Ba4Mn3N6 (Pbcn): calculated and measured properties

Density
- calculated, r²SCAN: 5.92 g/cm³
- lab: 5.94 g/cm³ (298 K, X-ray density, synchrotron powder XRD)